Calculated properties

| formula | space group | functional | mean atomic volume [Å³/atom] |
|---|---|---|---|
| HfZrSe4 | #119 | r2SCAN meta-GGA | 26.8 |